{"formula": "LiYPtSi", "sg": "F-43m", "xc": "PBEsol", "lowest q = 0 optical phonon frequency ν_opt (minus sign if imaginary) [cm⁻¹]": 144.4, "average high-frequency dielectric constant": 18.53, "static refractive index n(0) averaged over directions": 4.304, "birefringence Δn (ne − no)": 0.000}